Crystal & Symmetry & Case & Theory & Calculated band-gap energy [eV] & experiment \\
\hline
TaPd6Bi & P4/mmm & - & rMS-RPBEl & 0.0 & - \\
In3Te4 & R-3m & - & optB86b-vdW & 0.0 & - \\
C18H8N4Te2 & C2/m & +2% biaxial strain in the (001) plane & HISS & 0.0 & - \\
Y2C3N6 & C2/m & -1% uniaxial strain along [010] & HSE06 & 3.6 & - \\
Zn4BiSe2Cl & I4/mmm & - & HSE06 & 0.0 & - \\
KLiSn4Br10 & I422 & on the lattice of KLiSn4I10 & HSE06@PBE & 3.3 & - \\
ZnAlPSe & R3m & - & DD-PBE0 & 3.0 & - \\
Ba4SbTe2Cl & I4/mmm & - & DD-PBE0 & 1.3 & - \\
Ba2ZnO3 & Immm & +2% uniaxial strain along [100] & evGW0@r2SCAN & 2.1 & - \\
Cs2Ba2AsSb & P4mm & - & HSE06 & 1.6 & - \\
K2TaNbO6 & Cm & +2% uniaxial strain along [001] & GW (G₀W₀@r2SCAN) & 3.4 & unstrained KTa0.5Nb0.5O3 (alloy): band gap 3.6 eV \\
BeCd5Te6 & P3m1 & +2.4% biaxial strain in the (11-20) plane, other dimensions held & HSE06 & 1.4 & - \\
Rb2GeClBr5 & I4mm & +2.4% biaxial strain in the (001) plane & HSE06 & 2.3 & - \\
GaAl3N3Sb & Cm & - & PBEsol & 0.0 & - \\
SnHg3Se4 & I-42m & +2% uniaxial strain along [100] & HSE06 & 0.7 & - \\
V4Mo3Ru & P4/mmm & - & OFR2 & 0.0 & - \\
Mg4RhCd2Ag & R-3m & - & r2SCAN & 0.0 & - \\
ScRuC2 & P4/nmm & on the lattice of ScFeC2 & PBEsol+SOC & 0.0 & - \\
GST124 & - & ultrathin sheet, +2% uniaxial strain along a shortest lattice vector, other dimensions held & PBEsol & 0.2 & - \\
Ta2W3C2N3 & Amm2 & - & r2SCAN & 0.0 & - \\
C6H4S4 & P-1 & at 3 GPa & HSE06+D3 & 2.4 & - \\
diiron carbide & I4/mcm & - & PBEsol+DMFT & 0.0 & - \\
Ga2O6BrCl & R3m & - & HSE06 & 4.2 & - \\
Mn2AlZn & P4/mmm & - & HISS & 0.0 & - \\